Simulation summary

Crystal, Symmetry, Case, Theory, Remark, Result
CrB-type LaGa(110) slab, -, "outermost layer La, subsurface Ga", r2SCAN, -, surface energy σ 1.15 J m-2
CaGa2As2O7(10-14) slab, #155, "outermost layer O, subsurface Ga, O and O, from the bulk band edges", r2SCAN, -, electron affinity χ 1.90 eV
DyNiBi(111) slab, #216, "outermost layer Dy, subsurface Ni", r2SCAN, -, workfunction 3.11 eV
ScI3 (scandium triiodide), #148, Li_i defect, r²SCAN+rVV10 with HSE06 band edges, further charges may be stable, 0–0 transition energy for hole capture starting from charge state 0 2.45 eV; lattice relaxation energy for hole capture by the 0 charge state 0.39 eV; mean phonon energy of the q → q + 1 hole-capture transition with q = 0 23 meV; lower-bound Huang-Rhys factor for capture of a hole by the defect with charge 0 17.1; classical activation energy for non-radiative capture of a hole by the defect with charge 0 2.76 eV; photoluminescence peak energy for radiative recombination of a valence-band hole with the defect in charge state 0 2.06 eV
YCu2, Imma, "Cu and Y on each other's sites, charge: 0", r2SCAN, -, close anti-site pair energy 2.86 eV
La2W2Si2C(20-1) slab, #12, "outermost layer C, subsurface La and, on the other side, outermost layer La, subsurface W", r2SCAN, -, average surface energy 1.77 J m-2; average isotropic surface stress (positive = tensile) 0.8 N/m
TeSe2, #166, "Li_i defect, at the chemical potential limit most favorable to the defect", r²SCAN+rVV10 with HSE06 band edges, -, defect formation energy E^f for a mid-gap Fermi level 0.15 eV
Ag2Ti2P2S11, Pnma, -, r²SCAN+rVV10, -, E above hull 0.0 meV per atom; cohesive energy Ec 4.06 eV atom⁻¹; theoretical density 3.45 g/cm^3